HSE06 on r2SCAN geometries predicts that an O atom (bonded to 1 In, 2 Ga and 1 Zn; 3.41 Å from the defect) at interstitial H (charge -1; as a hydroxyl; nearest metals Zn at 2.5 Å, Zn at 2.5 Å, Ga at 2.7 Å, In at 2.9 Å and Ga at 3.0 Å) in amorphous InGaZnO4 (remark: such values missed their lab check; a learned potential made the glass; it may ionize in a larger cell; metals trap two of the electrons, and in HSE06 such forms are almost never as stable as charge +1) has a ¹⁷O quadrupolar coupling constant C_Q of -3.17 MHz.
rev-vdW-DF2//r2SCAN+rVV10 predicts that MoF6 adsorbed on a full inhibitor layer of bis(dimethylamino)dimethylsilane (bound by SiMe2(NMe2)2 + H* → SiC4H12N* + C2H7N; 2.1 per nm²), less one molecule per cell, on a-SiO₂ (4.1 OH/nm²) (lateral cell area: 1.45 nm²) (remark: not checked against measurements; its electronic state is in doubt; one patch of a glass that a learned potential made; the reference layer relaxed to a lower form; the slab has a lower form) has an adsorption energy for molecular (undissociated) adsorption, negative if favourable of -0.42 eV.